| formula | system | functional | Hirshfeld atomic charge of Mo [e] | Hirshfeld atomic charge of H [e] | Hirshfeld charge on the CO ligand [e] | unpaired spin population on molybdenum from Hirshfeld analysis | unpaired spin population on hydrogen from Hirshfeld analysis | spin population (Hirshfeld) of coordinated CO |
|---|---|---|---|---|---|---|---|---|
| gaseous MoH(CO)⁺ | quintet, cation of: carbonylhydridomolybdenum | ωB97X-D3(BJ) | 0.86 | -0.07 | 0.21 | 3.77 | 0.01 | 0.22 |